tetragonal CuKCs4O2S in P4/mmm
functional: PBEsol
remark: doubtful
hole effective mass (harmonic mean over directions): 1.955 m0

trigonal Ag2CdC2O6 in P-3
functional: MGGAC
remark: doubtful
hole effective mass (harmonic mean over directions): 2.005 m0